Calculated properties

When an O atom (bonded to 1 In, 1 Ga and 1 Zn; 3.84 Å from the defect) at an O vacancy holding one H (charge +1; as H on metal; the missing O was bonded to 2 In and 2 Zn; nearest metals In at 1.9 Å, In at 2.4 Å, Zn at 2.8 Å, Zn at 2.8 Å and Zn at 3.0 Å) in a-InGaZnO4 (cooling rate 270 K/ps) is calculated with DFT (r2SCAN) (remark: not checked against measurements; a learned potential made the glass; without the cell's charged background, about 0.2 eV higher per unit of positive charge; with the core hole its sign may differ), the initial-state O 1s core-level binding energy shift relative to the O average in the defect-free film is 0.33 eV and the initial-state ΔBE(O 1s) vs. the same atom without the defect is 0.28 eV.